Simulation summary

| compound | space group | method | absorption of a small sphere in water (400 to 700 nm) [μm²/μm³] | absorption of a small sphere in water (700 to 1350 nm) [μm²/μm³] |
|---|---|---|---|---|
| Mg$_{2}$Pd$_{3}$Si | Cmmm, no. 65 | r2SCAN | 33 | 3.3 |